Simulation summary

With HSE06 ΔSCF on r²SCAN geometries, we obtain for an O atom (of a hydroxyl; neighbours Zn at 2.06 Å (which has 5 O), Zn at 2.08 Å (4 O), Ga at 2.09 Å (5 O); H at 0.974 Å; 0.97 Å from the defect) at interstitial H (charge -1; as a hydroxyl; nearest metals Zn at 2.5 Å, Ga at 2.6 Å, Ga at 2.6 Å, Zn at 2.7 Å and Zn at 2.9 Å) in a-Ga-Zn-O (cation ratio Ga:Zn = 1:1) (remark: a learned potential made the glass; metals trap two of the electrons; without the cell's charged background, about 0.2 eV higher per unit of positive charge) a ΔEB(O 1s) with respect to the pristine-film O average of 0.71 eV.
Calculations on an O atom (in C5H2F5O2; bonded to C, and to Al of the surface; accepting an H bond from O) of reacted hexafluoroacetylacetone (enol) (split into C5H2F5O2 (on Al and N) and F (on Al)) on bare AlN(10-10) surface (surface coverage 1.08 nm⁻²) with HSE06 ΔSCF on r²SCAN+rVV10 geometries (remark: not checked against measurements; other products may be lower) yield an O 1s binding energy shift with respect to O bonded to C in Hhfac vapor of -2.11 eV.
Calculations on an O atom (bonded to 1 H at 0.96 Å, 1 Si at 1.69 Å and 1 Hf at 2.40 Å; bonded to the added H; 1.0 Å into the amorphous SiO2 from the interface) at an O vacancy with added 2 H (charge +4; 0.5 Å into the amorphous SiO2 from the interface) in a stack of m-HfO2(001)/a-SiO2 heterostructure with HSE06 ΔSCF (remark: atoms' shifts narrowly missed their lab check; one small model of the interface; atoms move off their sites; the passivant doesn't stay bonded at the defect) yield an O 1s chemical shift relative to the same atom in the absence of the defect of 4.44 eV.
With r²SCAN ΔSCF on HSE06 geometries, we obtain for an O atom (bonded to 2 Si at 1.68 to 1.69 Å and 1 Hf at 2.72 Å; 4.3 Å from the defect's centre; 0.4 Å into the amorphous HfO2 from the interface) at a Si dangling bond (backed by three Si) with N in place of the Si (charge 0; 1.0 Å into the Si from the interface) in a stack of HfO2 on Si(001) (remark: atoms' shifts narrowly missed their lab check; one small model of the interface) an O 1s chemical shift relative to the same atom in the absence of the defect of 0.01 eV.
Calculations on an O atom (neighbours In at 2.12 Å (which has 6 O), In at 2.12 Å (3 O), In at 2.13 Å (5 O), In at 2.42 Å (6 O); 2.65 Å from the defect) at an O vacancy holding two H (charge 0; as two H on metals; the missing O was bonded to 4 In; nearest metals In at 1.7 Å, In at 2.4 Å, In at 2.4 Å, In at 2.8 Å and Zn at 3.7 Å) in a-In-Zn-O (cation ratio In:Zn = 2:1) with LAK ΔSCF on r²SCAN geometries (remark: not checked against measurements; a learned potential made the glass; includes a lasting rearrangement of the glass) yield a ΔEB(O 1s) with respect to the pristine-film O average of 0.16 eV.
With all-electron r²SCAN ΔSCF on r²SCAN+rVV10 geometries, we obtain for an O atom (bonded to C) of gaseous formaldehyde (HCHO) (single molecule in vacuum) a ΔBE(O 1s) vs. gas-phase H2O (reference O bonded to 2 H) of -0.45 eV.
With HSE06 ΔSCF, we obtain for an O atom (bonded to 1 B at 1.35 Å and 1 Si at 1.60 Å with an angle of 151°; bonded to the added B; 4.2 Å into the amorphous SiO2 from the interface) at a Si dangling bond (backed by three O) with B in place of the Si (charge 0; 4.1 Å into the amorphous SiO2 from the interface) in a stack of SiO2 on Si(110) (remark: atoms' shifts narrowly missed their lab check; one small model of the interface) an O 1s chemical shift relative to the same atom in the absence of the defect of 0.26 eV.
With r²SCAN ΔSCF, we obtain for W on Hf's site next to Zr on Hf's site in monoclinic HfO2 [P21/c] (charge +2, atom: O with 1 W at 1.87 Å, 1 Hf at 2.20 Å and 1 Zr at 2.28 Å, 1.9 Å from the defect) (remark: such values missed their lab check) an O 1s XPS chemical shift vs. the equivalent site in the defect-free crystal of 1.34 eV, an O 1s core-level binding energy shift relative to the average over O sites in the perfect crystal of 1.10 eV, an initial-state contribution to the O 1s core-level shift relative to the same site in the perfect crystal of 1.77 eV and a final-state term of the O 1s CLS (referenced to the equivalent site in the defect-free bulk) of -0.43 eV.
With LAK ΔSCF on r²SCAN geometries, we obtain for an O atom (neighbours In at 2.08 Å (which has 5 O), In at 2.08 Å (6 O), Zn at 2.15 Å (5 O), In at 2.50 Å (5 O); 3.76 Å from the defect) at an O vacancy (charge 0; the missing O was bonded to 3 In and 1 Ga; nearest metals In at 1.7 Å, In at 2.3 Å, Ga at 2.5 Å, Ga at 2.8 Å and In at 2.8 Å) in amorphous multicomponent oxide with In, Ga and Zn cations in a mole ratio of 2:3:1 (remark: not checked against measurements; a learned potential made the glass) a ΔEB(O 1s) with respect to the pristine-film O average of -0.95 eV.
Calculations on an O atom (neighbours Ga at 1.85 Å (which has 4 O), Zn at 2.10 Å (4 O), Zn at 2.11 Å (4 O), In at 2.48 Å (6 O); 1.64 Å from the defect) at an O vacancy (charge +2; the missing O was bonded to 1 In, 1 Ga and 2 Zn; nearest metals Zn at 1.9 Å, Zn at 2.2 Å, Ga at 2.4 Å, In at 2.6 Å and Zn at 3.1 Å) in amorphous In-Ga-Zn oxide (In:Ga:Zn = 5:1:6) with r²SCAN ΔSCF (remark: not checked against measurements; a learned potential made the glass; without the cell's charged background, about 0.2 eV higher per unit of positive charge) yield a ΔEB(O 1s) with respect to the pristine-film O average of 0.64 eV.
Calculations on an O atom (neighbours Ga at 1.83 Å (which has 4 O), Ga at 1.87 Å (4 O), Ga at 1.89 Å (5 O)) in a-Ga-Zn-O (cation ratio Ga:Zn = 5:1) (defect-free, melt-quenched sample 8) with r²SCAN ΔSCF (remark: not checked against measurements; a learned potential made the glass) yield a ΔEB(O 1s) with respect to the pristine-film O average of 0.53 eV.
Calculations on an O atom (neighbours Zn at 1.96 Å (which has 4 O), Ga at 1.99 Å (5 O), Zn at 2.03 Å (4 O), Zn at 2.06 Å (4 O); 3.7 Å from the defect) at interstitial H (charge -1; as H on metal; nearest metals Zn at 1.7 Å, Zn at 1.7 Å, Zn at 2.6 Å, Zn at 2.7 Å and Zn at 3.0 Å) in amorphous multicomponent oxide with In, Ga and Zn cations in a mole ratio of 2:1:3 with HSE06 ΔSCF on r²SCAN geometries (remark: not checked against measurements; a learned potential made the glass; usually not the lowest form at this charge; includes a lasting rearrangement of the glass; without the cell's charged background, about 0.2 eV higher per unit of positive charge) yield a ΔEB(O 1s) with respect to the pristine-film O average of -0.11 eV.
With r²SCAN ΔSCF on HSE06 geometries, we obtain for an O atom (bonded to 1 Si at 1.65 Å, 1 Hf at 2.08 Å and 1 Zr at 2.31 Å; 3.2 Å from the defect's centre; 0.9 Å into the orthorhombic Hf0.5Zr0.5O2 from the interface) at an O vacancy (charge +2; 1.9 Å into the amorphous SiO2 from the interface) in a stack of Hf0.5Zr0.5O2 (orthorhombic, (100) orientation) on SiO2 (amorphous) (remark: atoms' shifts narrowly missed their lab check; one small model of the interface; the alloy is an ordered stand-in; includes a wider rearrangement of the stack; atoms move off their sites; the defect has rebonded away from its first site) an O 1s CLS referenced to the mean line inside the orthorhombic Hf0.5Zr0.5O2 without the defect of 1.52 eV.
Calculations on an O atom (bonded to C and Al; accepting an H bond from O; one of 3 alike) of intact adsorbed Al(OiPr)3 on hydroxylated (0001) surface of α-Al2O3 with a bridging OH density of 15.3 nm⁻² (surface coverage 0.73 nm⁻²) with PBEsol ΔSCF on r²SCAN+rVV10 geometries (remark: not checked against measurements) yield a core-level O 1s binding-energy shift (relative to O bonded to C and Al in gaseous Al(OiPr)3) of -1.34 eV.
Calculations on an O atom (bonded to 2 Hf at 1.92 to 1.93 Å with an angle of 135°; 1.2 Å from the defect's centre; 2.5 Å into the amorphous HfSiO4 from the interface) at an O vacancy (charge 0; 2.8 Å into the amorphous HfSiO4 from the interface) in a stack of HfSiO4 on (001)-oriented Si with PBEsol ΔSCF on HSE06 geometries (remark: atoms' shifts narrowly missed their lab check; one small model of the interface; includes a wider rearrangement of the stack; atoms move off their sites) yield an O 1s CLS vs. mean BE inside defect-free a-HfSiO4 of -1.13 eV, an O 1s ΔBE (initial-state part, ref. mean BE inside a-HfSiO4 without the defect) of -0.33 eV and an O 1s binding energy shift arising from final-state effects, relative to the average line inside the amorphous HfSiO4 in the absence of the defect of -0.80 eV.
With r²SCAN ΔSCF, we obtain for a defect pair of a boron-on-nitrogen antisite and oxygen incorporated on the nitrogen sublattice in h-boron nitride (at the measured lattice, charge +1, atom: O with 3 B at 1.46 to 1.52 Å, part of the defect) (remark: such values missed their lab check) an O 1s core-level binding energy shift relative to substitutional O on the N site in charge state +1 of -0.37 eV, an O 1s BE shift due to initial-state effects, relative to the O-on-N defect at q = +1 of -0.28 eV and a final-state component of the O 1s CLS (vs. O_N with q = +1) of -0.09 eV.